Computed values

According to DFT-PBEsol, Li3BrICl in Cc (+1.5% (100) biaxial strain, out-of-plane dimension fixed) has a lowest zone-centre optic mode frequency (negative when imaginary) of 35.68 cm-1, a relative permittivity εr (electronic contribution, averaged over directions) of 2.923 and a static refractive index n(0) averaged over directions of 1.710.
According to DFT-PBEsol, Cu2HgGeSSe3 in Cm (external pressure of 2 GPa) has a lowest zone-centre optic mode frequency (negative when imaginary) of 32.46 cm-1.
According to DFT-PBEsol, AlNbO4 in I-4m2 has a lowest zone-centre optic mode frequency (negative when imaginary) of 171.1 cm-1, a relative permittivity εr (electronic contribution, averaged over directions) of 4.991 and a static refractive index n(0) averaged over directions of 2.234.
According to PET-OMat-S (machine-learned potential), epsilon-TaN in P-62m has a lowest zone-centre optic mode frequency (negative when imaginary) of 154.9 cm-1.
According to DFT-HSE06, Co2ZnGe2 in P-3m1 (constrained to the Co2SiGe2 lattice) has a lowest zone-centre optic mode frequency (negative when imaginary) of 154.6 cm-1.
According to DFT-HSE06, Au2NiGa in P4/mmm (constrained to the Ir2NiGa lattice) has a lowest zone-centre optic mode frequency (negative when imaginary) of -31.46 cm-1.
According to DFT-PBEsol, CsIn4I5 in I4/m has a lowest zone-centre optic mode frequency (negative when imaginary) of 12.23 cm-1, a relative permittivity εr (electronic contribution, averaged over directions) of 6.524 and a static refractive index n(0) averaged over directions of 2.554.
According to PET-OMat-S (machine-learned potential), HfZr5Rh4Cu2 in I4mm has a lowest zone-centre optic mode frequency (negative when imaginary) of -33.89 cm-1.
According to BLYP+D3(BJ), BiAsSe3 in R3m (external pressure of 3 GPa) has a lowest zone-centre optic mode frequency (negative when imaginary) of 64.05 cm-1.
According to DFT-PBEsol, InAl3P2Sb2 in C2 has a lowest zone-centre optic mode frequency (negative when imaginary) of 66.05 cm-1.
According to DFT-PBEsol, CuAu-ordered GaAlN2 in P-4m2 (at 12 GPa) has a lowest zone-centre optic mode frequency (negative when imaginary) of 252.8 cm-1, a lattice thermal conductivity (κxx + κyy + κzz)/3 at 300 K of 182.6 W/(m·K), an in-plane (⊥ c) lattice thermal conductivity at 300 K of 199.4 W/(m·K) and an isotropic average of the lattice thermal conductivity tensor at 300 K in the absence of isotopic disorder of 201.7 W/(m·K).
At the DFT-HSE06 level, CdZn5S4Se2 in P3m1 (sheared by +3.38% between the [11-20] and [1-100] axes) shows a lowest zone-centre optic mode frequency (negative when imaginary) of 30.52 cm-1.